Simulation summary

| Compound | Space group | Case | Functional | Remark | Theoretical band gap [eV] |
|---|---|---|---|---|---|
| Mg<sub>4</sub>Mn<sub>4</sub>Si<sub>3</sub>Ge | I4mm, #107 | +1.5% uniaxial strain along [110], other dimensions held | PBEsol+DMFT | not the ground state | 0.0 |
| Nb2TiSnS8 | P-1 | - | HSE12s+SOC | - | 0.0 |
| V<sub>3</sub>Fe | Pm-3n, #223 | -2.25% biaxial strain in the (001) plane | HSE | - | 0.0 |
| Zr5Ir | Cmmm | - | GGA-PBEsol | - | 0.0 |